Relaxed structures from a DFT study of interstitial B near the interface of SiO2 on Si3N4

They can include metastable forms and reference structures, such as a clean host or a free molecule. Learned potentials proposed many of the starting structures, and made any amorphous part.

A periodic cell (BH11N81O75Si97, charge +2, net moment 1 μB), relaxed in r2SCAN:
265
Lattice="11.3 0 0 0 11.3 0 0.0291 0.0511 25.4063" pbc="T T T"
Si 1.067 7.909 -0.001
O 6.309 10.133 0.083
Si 6.908 8.624 0.172
Si 3.245 9.704 0.287
O 10.577 10.563 0.291
N 1.838 6.456 0.376
N 10.737 7.846 0.481
Si 9.74 2.208 0.609
O 5.121 5.934 0.76
N 4.255 8.349 0.808
Si 6.112 4.679 0.881
N 1.721 9.239 0.892
Si 1.197 2.022 1.037
O 11.133 2.978 0.95
B 8.549 5.879 1.007
N 8.384 3.063 1.144
N 3.806 11.129 1.07
Si 5.534 10.9 1.24
Si 3.508 3.824 1.323
N 6.298 1.034 1.585
O 2.606 2.526 1.656
N 5.133 3.531 1.741
Si 10.114 6.767 1.695
N 9.32 0.854 1.79
N 6.721 8.007 1.833
Si 10.688 11.104 1.844
Si 7.822 1.581 1.963
N 7.473 5.351 1.99
Si 1.617 6.145 2.001
N 11.287 5.562 2.111
N 0.71 0.895 2.205
N 2.791 4.957 2.352
Si 5.09 8.418 2.365
Si 1.367 9.197 2.589
Si 5.574 2.155 2.707
Si 8.189 3.846 2.655
N 5.262 10.059 2.779
N 11.048 9.789 2.86
Si 3.808 11.021 2.874
Si 7.536 7.111 3.022
N 1.54 7.554 3.11
H 10.328 9.125 3.115
N 9.266 7.29 3.2
N 7.158 2.608 3.303
Si 11.062 4.642 3.52
H 3.72 6.867 3.469
N 2.446 10.19 3.516
N 4.369 1.275 3.629
N 9.536 3.895 3.7
N 4.5 7.47 3.689
Si 0.742 1.694 3.828
N 0.936 3.43 3.768
H 9.72 1.523 3.852
Si 2.45 4.24 3.866
N 10.489 1.302 4.462
N 6.899 7.241 4.641
N 2.498 5.676 4.734
N 11.249 5.984 4.755
Si 9.767 6.736 4.765
Si 1.425 6.928 4.754
N 1.994 1.139 4.899
N 3.486 3.518 5.012
Si 3.565 1.853 5.113
Si 1.932 10.71 5.102
H 7.38 2.396 5.208
Si 5.275 7.172 5.196
N 8.571 5.496 5.319
Si 9.059 3.879 5.403
N 0.364 10.385 5.672
Si 10.306 0.279 5.772
N 8.045 2.641 5.945
Si 3.343 4.976 5.987
N 4.901 5.652 6.063
Si 7.834 6.791 6.064
N 9.297 7.724 6.064
N 1.897 7.712 6.225
N 3.108 10.142 6.246
H 10.989 4.802 6.289
N 8.938 10.661 6.293
H 5.581 10.662 6.437
N 10.268 4.144 6.588
N 5.109 8.268 6.559
N 4.205 1.524 6.688
Si 3.393 8.527 6.814
Si 9.313 9.098 7.012
Si 4.311 11.126 6.988
N 10.773 0.862 7.279
N 2.279 5.17 7.37
Si 0.399 10.642 7.378
Si 5.793 5.256 7.501
N 7.001 6.539 7.494
Si 7.455 2.473 7.559
N 6.067 3.534 7.661
Si 1.847 6.806 7.755
N 7.701 9.177 7.806
Si 7.983 10.912 7.77
N 6.796 0.871 7.932
Si 6.34 8.144 7.915
N 10.789 9.322 7.992
Si 4.671 2.539 8.102
N 1.655 0.22 8.158
N 0.562 3.18 8.268
Si 10.229 3.802 8.264
N 3.199 7.684 8.332
Si 0.536 1.489 8.408
N 8.917 2.725 8.5
Si 1.968 4.082 8.644
N 4.229 10.84 8.71
N 3.246 3.069 8.875
N 4.884 5.52 8.899
N 0.602 6.971 8.945
N 8.893 11.197 9.198
Si 5.665 0.373 9.267
Si 0.269 8.625 9.333
N 10.196 4.913 9.544
Si 4.3 7.011 9.484
N 5.616 8.144 9.5
Si 2.609 10.973 9.46
Si 9.399 1.494 9.62
N 5.093 1.866 9.719
H 5.239 4.959 9.667
N 1.717 9.552 9.888
N 11.098 1.313 9.967
H 9.323 4.96 10.053
N 1.686 4.824 10.169
Si 0.24 5.766 10.206
N 6.481 10.647 10.303
Si 3.564 2.304 10.438
N 2.414 1.002 10.68
Si 8.059 11.187 10.698
N 10.909 8.706 10.904
Si 5.859 9.151 10.879
N 8.431 1.597 11.002
H 8.789 7.087 11.024
N 3.832 6.502 11.055
Si 0.65 0.879 11.396
Si 2.907 5.025 11.376
Si 1.179 9.227 11.494
N 3.667 3.49 11.709
N 11.147 6.265 11.829
Si 9.959 7.567 11.776
O 7.039 8.752 11.946
N 4.447 9.196 11.918
N 8.706 10.766 12.244
Si 3.75 7.655 12.34
N 0.951 10.697 12.286
N 2.021 8.014 12.41
Si 9.079 1.181 12.519
N 10.78 1.615 12.592
O 2.194 5.408 12.789
O 5.61 4.768 12.895
Si 1.128 6.619 12.947
Si 7.43 9.954 13.022
N 6.08 11.079 13.035
Si 4.55 3.559 13.252
N 9.607 8.18 13.328
Si 4.595 10.27 13.33
H 10.194 8.98 13.547
O 3.253 11.168 13.535
O 5.431 2.264 13.573
O 8.049 1.633 13.707
N 4.64 7.061 13.755
Si 1.694 10.772 13.825
Si 6.007 5.978 13.901
O 7.451 6.774 13.887
Si 6.505 1.155 13.976
Si 0.121 1.914 14.132
O 1.255 3.053 14.118
O 0.81 6.892 14.517
Si 8.404 7.958 14.53
O 0.863 0.562 14.642
O 3.627 3.764 14.607
O 1.533 9.43 14.672
N 7.559 9.459 14.661
N 4.829 9.55 14.896
O 10.28 2.29 15.186
O 6.188 5.154 15.295
Si 4.502 7.92 15.255
Si 2.266 3.287 15.382
O 6.363 0.537 15.482
Si 1.516 8.027 15.462
Si 6.263 10.194 15.638
O 3.032 7.624 15.843
O 9.111 7.789 15.966
O 2.422 1.871 16.211
O 5.635 7.393 16.317
O 1.516 4.356 16.39
O 10.509 5.789 16.747
Si 6.337 5.957 16.689
Si 10.214 2.051 16.782
O 0.769 8.259 16.862
O 8.696 1.642 17.084
O 0.046 1 17.234
Si 9.31 6.768 17.2
O 6.115 9.941 17.237
Si 1.654 0.925 17.346
Si 0.216 4.678 17.346
O 7.838 6.071 17.291
O 1.913 10.6 17.464
O 10.575 3.394 17.572
O 5.489 5.119 17.733
Si 1.134 9.295 18.069
O 4.681 2.812 18.379
Si 7.949 1.775 18.503
O 9.69 7.448 18.635
Si 5.784 10.774 18.592
O 4.335 0.176 18.735
O 6.802 0.695 18.653
O 2.231 1.611 18.701
O 7.272 3.241 18.693
O 10.998 9.733 18.687
Si 5.799 3.926 18.761
O 0.64 5.149 18.82
Si 3.798 1.664 19.104
O 1.963 8.449 19.198
Si 9.947 8.804 19.498
O 9.077 1.355 19.583
O 8.507 9.494 19.713
O 5.972 9.829 19.904
O 3.608 6.477 20.005
O 5.683 4.703 20.18
Si 0.686 4.963 20.418
Si 2.364 7.449 20.416
O 3.888 2.124 20.654
O 1.767 3.791 20.695
Si 7.327 9.794 20.785
O 1.179 6.434 20.928
Si 4.651 5.673 20.962
O 10.586 8.688 21.005
Si 8.978 0.872 21.119
O 10.583 4.48 21.144
O 7.66 11.258 21.431
Si 3.079 3.254 21.468
O 10.249 11.281 21.559
O 2.833 8.357 21.697
O 5.348 6.839 21.824
O 8.962 2.29 21.886
O 3.89 4.592 21.917
O 7.24 8.671 21.957
Si 10.842 9.882 22.092
Si 10 3.459 22.282
O 1.115 10.195 22.36
O 7.569 6.085 22.725
Si 6.583 7.385 22.684
O 2.636 2.477 22.795
Si 2.183 9.132 22.942
O 11.248 2.699 22.96
O 9.141 4.189 23.458
O 10.15 9.383 23.475
Si 1.371 2.934 23.646
O 1.434 4.605 23.8
O 1.269 8.096 23.815
Si 7.903 5.076 23.92
O 3.688 6.537 24.017
O 3.234 9.749 24.045
N 6.161 7.74 24.336
Si 2.552 5.49 24.582
H 9.708 1.737 24.658
O 6.66 4.389 24.762
O 1.481 1.87 24.879
O 8.508 6.01 25.107
Si 4.741 7.161 25.103
Si 10.005 9.241 25.066
O 3.419 4.25 25.188
O 8.481 8.924 25.369

A periodic cell (BH11N81O75Si97, charge +2, net moment 1 μB), relaxed in r2SCAN:
265
Lattice="11.3 0 0 0 11.3 0 0.0291 0.0511 25.4063" pbc="T T T"
O 6.296 10.13 0.132
Si 6.874 8.614 0.226
O 9.011 5.885 0.349
N 1.736 6.38 0.292
Si 3.221 9.679 0.274
O 10.433 10.648 0.273
N 10.723 7.874 0.438
O 0.93 3.572 0.8
O 5.056 5.881 0.794
N 4.178 8.306 0.803
N 1.669 9.227 0.825
Si 9.614 2.585 0.855
Si 1.518 2.001 0.957
Si 6.231 4.769 1.069
N 3.763 11.096 1.081
B 11.05 4.003 1.194
N 8.084 3.161 1.318
Si 3.611 3.828 1.312
Si 5.497 10.883 1.28
Si 9.943 6.674 1.389
N 6.251 1.004 1.65
O 2.905 2.392 1.664
N 5.192 3.526 1.764
N 6.631 7.969 1.826
Si 10.627 11.258 1.78
N 9.306 1.061 1.852
N 11.124 5.348 1.937
Si 1.582 6.096 1.923
N 0.651 1.088 2.087
Si 7.738 1.612 2.073
N 2.76 4.928 2.324
Si 5.017 8.383 2.352
N 7.121 5.321 2.48
Si 1.265 9.193 2.505
Si 5.511 2.129 2.762
N 10.989 9.892 2.772
N 5.189 10.014 2.8
Si 7.952 3.896 2.889
N 9.161 7.135 2.908
H 10.229 9.231 2.904
Si 3.752 10.981 2.882
Si 7.388 6.956 2.959
N 1.394 7.504 3.01
H 3.72 6.742 3.426
N 7.058 2.504 3.486
N 2.342 10.167 3.47
Si 10.947 4.607 3.591
N 4.318 1.213 3.668
N 4.397 7.449 3.677
Si 0.702 1.722 3.789
N 0.88 3.452 3.75
N 9.455 3.841 3.774
Si 2.408 4.238 3.84
H 9.695 1.742 3.983
N 10.476 1.281 4.418
Si 9.646 6.752 4.548
N 11.153 6.014 4.616
N 6.832 7.377 4.609
N 2.417 5.666 4.718
Si 1.356 6.924 4.694
N 1.939 1.138 4.857
N 3.432 3.511 4.993
Si 3.516 1.84 5.103
Si 1.864 10.709 5.059
H 7.423 2.419 5.223
N 8.456 5.565 5.17
Si 5.234 7.177 5.151
Si 9.006 3.997 5.495
N 0.311 10.39 5.654
Si 10.28 0.308 5.758
N 9.271 7.794 5.861
N 8.055 2.692 5.992
Si 3.295 4.976 5.963
N 4.859 5.658 6.025
Si 7.789 6.864 5.965
N 1.834 7.7 6.189
N 3.063 10.147 6.199
N 8.911 10.694 6.272
H 10.837 5.021 6.416
H 5.539 10.639 6.418
N 5.035 8.242 6.56
N 4.159 1.523 6.683
N 10.175 4.3 6.673
Si 3.316 8.538 6.777
Si 9.296 9.105 6.906
Si 4.27 11.124 6.966
N 10.749 0.867 7.276
N 2.256 5.167 7.36
N 6.99 6.556 7.423
Si 0.359 10.642 7.361
Si 5.781 5.264 7.454
Si 7.448 2.482 7.579
N 6.044 3.541 7.657
Si 1.796 6.791 7.73
N 7.686 9.166 7.74
Si 7.972 10.909 7.754
N 6.779 0.866 7.92
Si 6.333 8.136 7.899
N 10.755 9.3 7.95
N 1.625 0.202 8.144
Si 4.653 2.54 8.093
N 0.559 3.167 8.285
Si 10.223 3.803 8.284
N 3.146 7.697 8.309
Si 0.52 1.489 8.409
N 8.911 2.717 8.525
Si 1.946 4.073 8.645
N 4.205 10.827 8.687
N 4.87 5.551 8.848
N 3.245 3.086 8.879
N 0.56 6.95 8.925
Si 5.648 0.36 9.245
N 8.87 11.177 9.192
Si 0.225 8.608 9.304
Si 2.591 10.967 9.44
Si 4.279 7.022 9.463
N 5.597 8.152 9.477
Si 9.389 1.474 9.62
N 10.193 4.88 9.605
H 5.206 4.973 9.612
N 5.077 1.85 9.703
N 1.699 9.529 9.859
N 11.081 1.271 9.967
N 1.694 4.84 10.166
H 9.364 4.829 10.181
Si 0.231 5.75 10.22
N 6.463 10.64 10.291
Si 3.556 2.299 10.431
N 2.402 0.992 10.664
Si 8.042 11.176 10.696
N 10.899 8.689 10.89
Si 5.852 9.146 10.872
N 8.422 1.58 11.003
N 3.841 6.502 11.04
H 8.783 7.066 11.04
Si 0.639 0.862 11.392
Si 2.912 5.021 11.369
Si 1.174 9.204 11.476
N 3.667 3.482 11.708
N 11.152 6.264 11.842
Si 9.953 7.554 11.782
O 7.036 8.742 11.934
N 4.447 9.189 11.917
N 8.704 10.749 12.236
Si 3.758 7.646 12.337
N 0.954 10.674 12.272
N 2.024 8.003 12.398
Si 9.077 1.165 12.516
N 10.78 1.598 12.597
O 2.208 5.406 12.787
O 5.605 4.757 12.915
Si 1.136 6.612 12.953
Si 7.433 9.937 13.02
N 6.087 11.069 13.032
Si 4.542 3.547 13.261
N 9.612 8.177 13.33
Si 4.604 10.262 13.334
H 10.198 8.978 13.547
O 3.256 11.152 13.524
O 5.424 2.251 13.577
O 8.049 1.626 13.702
N 4.653 7.062 13.753
Si 1.701 10.749 13.815
Si 6.014 5.97 13.913
O 7.461 6.763 13.889
Si 6.507 1.147 13.974
Si 0.119 1.893 14.142
O 1.232 3.053 14.154
O 0.824 6.881 14.525
Si 8.416 7.946 14.538
O 0.88 0.546 14.63
O 3.616 3.753 14.612
O 1.539 9.412 14.669
N 7.567 9.446 14.66
N 4.842 9.555 14.907
O 10.273 2.222 15.206
O 6.195 5.162 15.315
Si 4.516 7.923 15.255
Si 2.262 3.275 15.407
O 6.377 0.531 15.482
Si 1.53 8.015 15.473
Si 6.286 10.19 15.649
O 3.049 7.614 15.841
O 9.137 7.773 15.966
O 2.445 1.849 16.213
O 5.65 7.409 16.318
O 1.522 4.337 16.434
Si 6.344 5.975 16.708
Si 10.252 1.998 16.806
O 10.519 5.788 16.82
O 0.806 8.241 16.885
O 8.766 1.526 17.155
Si 9.319 6.785 17.233
O 0.102 0.967 17.254
O 7.841 6.096 17.317
O 6.183 9.945 17.253
Si 1.707 0.891 17.358
Si 0.219 4.655 17.396
O 1.979 10.568 17.472
O 10.578 3.364 17.571
O 5.481 5.15 17.752
Si 1.222 9.255 18.099
O 4.708 2.792 18.309
Si 7.989 1.785 18.539
O 7.299 3.252 18.561
Si 5.848 10.768 18.616
O 4.39 0.156 18.712
O 6.852 0.698 18.721
O 2.284 1.582 18.71
Si 5.821 3.905 18.709
O 9.679 7.504 18.656
O 11.103 9.712 18.741
O 0.631 5.103 18.881
Si 3.858 1.646 19.078
O 2.103 8.388 19.182
Si 9.985 8.844 19.534
O 9.067 1.509 19.71
O 8.569 9.58 19.772
O 6.031 9.842 19.94
O 5.753 4.588 20.17
O 3.86 6.542 20.19
Si 0.778 4.955 20.479
Si 2.527 7.45 20.452
O 3.994 2.116 20.618
O 1.874 3.784 20.704
Si 7.375 9.854 20.848
O 1.345 6.42 20.931
O 10.611 8.73 21.045
Si 4.857 5.589 21.064
Si 8.976 0.991 21.238
O 10.697 4.518 21.277
Si 3.183 3.219 21.465
O 7.672 11.331 21.497
O 10.245 0.059 21.617
O 2.909 8.436 21.698
O 8.97 2.404 22.05
O 4.012 4.526 21.967
O 5.809 6.513 21.974
O 7.271 8.727 22.015
Si 10.844 9.946 22.116
Si 10.077 3.53 22.435
O 1.123 10.243 22.371
O 2.713 2.375 22.746
Si 6.822 7.405 22.843
Si 2.198 9.175 22.928
O 11.297 2.629 22.993
O 8.133 6.514 23.239
O 10.139 9.427 23.485
Si 1.455 2.836 23.603
O 9.401 4.347 23.689
O 1.532 4.524 23.674
O 1.285 8.095 23.751
O 3.691 6.51 24.013
O 3.235 9.779 24.041
Si 8.356 5.378 24.368
N 6.135 7.759 24.387
Si 2.577 5.422 24.531
O 1.548 1.71 24.812
H 9.887 2.106 24.915
O 6.953 4.792 24.967
Si 4.738 7.113 25.123
Si 9.956 9.286 25.066
O 3.436 4.199 25.171
Si 1.072 7.941 25.33
O 8.457 8.868 25.392

A periodic cell (BH11N81O75Si97, charge +3), relaxed in r2SCAN:
265
Lattice="11.3 0 0 0 11.3 0 0.0291 0.0511 25.4063" pbc="T T T"
O 6.178 10.138 0.013
Si 6.888 8.666 0.199
O 8.959 5.999 0.294
N 1.829 6.492 0.307
Si 3.179 9.675 0.25
O 10.486 10.721 0.289
O 1.064 3.706 0.432
N 10.706 7.92 0.371
B 11.27 4.335 0.799
N 4.205 8.403 0.79
N 1.658 9.264 0.839
O 4.973 5.996 0.855
Si 2.097 1.152 1.042
N 8.708 2.838 1.055
Si 5.48 11 1.148
N 3.549 11.223 1.09
Si 6.086 4.871 1.151
Si 3.526 3.796 1.27
N 6.273 1.122 1.362
Si 9.975 6.735 1.358
O 2.901 2.373 1.716
N 5.14 3.579 1.749
Si 7.901 1.478 1.816
N 11.226 5.413 1.843
N 6.674 7.972 1.788
Si 1.678 6.161 1.931
Si 10.646 11.131 1.881
N 0.734 0.922 2.101
N 8.99 0.256 2.239
N 2.768 4.922 2.282
N 7.274 5.243 2.335
Si 5.086 8.432 2.333
Si 5.633 2.167 2.622
Si 8.209 3.821 2.638
Si 1.365 9.177 2.559
N 5.242 10.115 2.623
N 11.074 9.763 2.809
Si 7.454 6.92 2.93
N 9.212 7.142 2.855
N 1.519 7.511 3.025
H 10.342 9.104 3.041
Si 3.851 11.015 2.996
N 7.259 2.493 3.129
H 8.677 11.097 3.093
Si 11.059 4.594 3.501
H 3.617 7.04 3.485
N 2.466 10.143 3.501
N 4.492 1.248 3.636
Si 0.799 1.696 3.748
N 0.967 3.428 3.666
N 9.57 3.836 3.661
N 4.462 7.556 3.668
Si 2.478 4.237 3.822
H 9.819 1.885 4.069
N 10.561 1.275 4.376
N 11.227 6.006 4.524
Si 9.713 6.732 4.509
N 6.873 7.367 4.529
N 2.494 5.669 4.684
Si 1.423 6.912 4.721
N 2.075 1.128 4.785
N 3.513 3.525 4.958
N 8.504 5.566 5.031
Si 3.625 1.866 5.102
Si 1.95 10.711 5.1
H 7.405 2.434 5.166
Si 5.294 7.219 5.154
Si 9.04 4.015 5.408
N 0.383 10.417 5.632
Si 10.346 0.321 5.747
N 9.329 7.783 5.799
N 8.069 2.707 5.887
Si 7.845 6.842 5.892
Si 3.368 4.992 5.952
N 4.928 5.668 5.983
N 1.901 7.702 6.178
N 3.138 10.141 6.205
N 8.969 10.691 6.22
H 10.857 5.011 6.361
H 5.595 10.681 6.382
N 5.125 8.28 6.531
N 10.193 4.284 6.593
N 4.223 1.535 6.672
Si 3.414 8.524 6.795
Si 9.349 9.096 6.867
Si 4.336 11.131 6.969
N 10.796 0.865 7.265
N 2.318 5.169 7.333
Si 5.845 5.264 7.418
N 7.065 6.544 7.357
Si 0.402 10.643 7.359
Si 7.5 2.472 7.52
N 6.104 3.537 7.614
Si 1.864 6.793 7.737
N 7.751 9.156 7.692
Si 8.027 10.9 7.728
N 6.831 0.862 7.884
Si 6.391 8.129 7.855
N 10.804 9.285 7.906
N 1.679 0.205 8.117
Si 4.715 2.556 8.1
N 0.626 3.162 8.211
Si 10.289 3.781 8.206
N 3.214 7.683 8.3
Si 0.58 1.498 8.396
N 8.968 2.693 8.441
Si 1.991 4.064 8.614
N 4.255 10.834 8.68
N 4.948 5.542 8.822
N 3.301 3.092 8.872
N 0.604 6.952 8.903
Si 5.702 0.363 9.235
N 8.926 11.161 9.161
Si 0.257 8.606 9.288
Si 4.341 7.009 9.444
N 5.67 8.134 9.449
Si 2.621 10.959 9.432
N 10.241 4.855 9.532
Si 9.436 1.466 9.571
H 5.3 4.969 9.583
N 5.131 1.855 9.699
N 1.709 9.541 9.848
N 11.122 1.285 9.944
N 1.728 4.838 10.132
H 9.378 4.854 10.057
Si 0.259 5.737 10.181
N 6.518 10.63 10.267
Si 3.59 2.289 10.423
N 2.437 0.985 10.647
Si 8.099 11.17 10.667
Si 5.906 9.13 10.846
N 8.461 1.581 10.948
N 10.902 8.683 10.866
N 3.882 6.487 11.022
H 8.796 7.041 11.006
Si 2.935 5.014 11.345
Si 0.653 0.874 11.376
Si 1.174 9.214 11.455
N 3.65 3.46 11.717
N 11.17 6.251 11.805
Si 9.963 7.535 11.751
O 7.084 8.748 11.925
N 4.495 9.163 11.889
N 8.728 10.777 12.236
Si 3.77 7.638 12.314
N 0.942 10.683 12.257
N 2.038 8.012 12.381
Si 9.08 1.203 12.484
N 10.793 1.625 12.59
O 2.226 5.406 12.762
Si 1.148 6.609 12.919
O 5.54 4.722 12.982
Si 7.461 9.951 13.009
N 6.1 11.068 13.014
Si 4.463 3.519 13.303
N 9.591 8.134 13.314
Si 4.63 10.239 13.3
O 3.271 11.102 13.481
O 8.003 1.692 13.622
O 5.341 2.22 13.627
H 10.188 8.922 13.552
N 4.624 7.06 13.768
Si 1.71 10.75 13.78
Si 6.492 1.159 13.944
O 7.412 6.729 13.914
Si 5.96 5.949 13.951
Si 0.082 1.883 14.16
O 1.029 3.17 14.365
O 0.819 6.876 14.495
Si 8.382 7.919 14.517
O 1.001 0.623 14.59
O 3.507 3.715 14.649
O 1.464 9.439 14.665
N 7.571 9.442 14.654
N 4.851 9.557 14.894
O 10.155 1.958 15.195
Si 4.489 7.938 15.258
O 6.113 5.161 15.375
Si 1.494 8.027 15.44
O 6.412 0.54 15.461
Si 2.174 3.314 15.522
Si 6.285 10.204 15.633
O 3.014 7.666 15.839
O 9.068 7.732 15.967
O 2.367 1.894 16.344
O 5.576 7.411 16.374
O 1.516 4.392 16.613
Si 10.184 1.881 16.799
O 10.435 5.761 16.849
Si 6.248 5.969 16.765
O 0.765 8.224 16.866
Si 9.231 6.76 17.238
O 0.041 0.882 17.303
O 8.709 1.456 17.253
O 6.121 10.009 17.255
Si 1.648 0.864 17.425
Si 0.113 4.625 17.442
O 7.749 6.091 17.381
O 10.523 3.295 17.463
O 1.968 10.541 17.502
O 5.384 5.133 17.823
Si 1.195 9.219 18.079
Si 7.897 1.802 18.586
O 4.555 2.781 18.567
O 7.176 3.248 18.559
Si 5.779 10.776 18.641
O 9.612 7.487 18.663
O 11.086 9.68 18.75
O 6.796 0.691 18.839
O 2.164 1.499 18.833
Si 5.705 3.894 18.789
O 4.325 0.149 18.863
O 0.281 5.017 19.014
O 2.045 8.324 19.184
Si 3.713 1.594 19.282
Si 9.955 8.819 19.515
O 8.942 1.662 19.829
O 8.559 9.599 19.764
O 5.998 9.8 19.937
O 3.724 6.417 20.244
O 5.685 4.542 20.276
Si 0.697 4.929 20.547
Si 2.442 7.401 20.459
O 1.832 3.809 20.635
Si 7.346 9.821 20.816
O 3.727 1.984 20.871
O 1.22 6.412 20.966
O 10.566 8.699 21.045
Si 4.722 5.494 21.141
Si 8.951 0.926 21.248
O 10.277 0.053 21.52
O 7.671 11.265 21.546
Si 2.937 3.177 21.625
O 10.75 4.361 21.596
O 2.885 8.39 21.694
O 5.66 6.484 22.021
O 7.236 8.671 21.97
O 3.89 4.436 22.083
Si 10.852 9.941 22.059
O 9.048 2.233 22.271
O 1.131 10.245 22.301
Si 10.014 3.429 22.642
Si 6.731 7.384 22.785
O 2.153 2.519 22.869
Si 2.19 9.187 22.89
O 8.032 6.409 23.133
O 10.152 9.525 23.468
O 1.468 4.727 23.671
O 1.273 8.141 23.748
O 9.095 4.216 23.923
O 10.917 2.828 23.98
O 3.729 6.582 23.994
O 3.213 9.817 24.025
Si 1.398 3.041 24.212
Si 8.114 5.515 24.443
N 6.184 7.727 24.394
Si 2.59 5.525 24.505
O 1.706 1.558 24.962
Si 9.969 9.384 25.046
O 3.429 4.219 25.106
O 6.836 4.771 25.07
Si 4.734 7.19 25.124
Si 9.84 3.468 25.323
Si 1.065 7.988 25.326
O 8.446 9.022 25.344
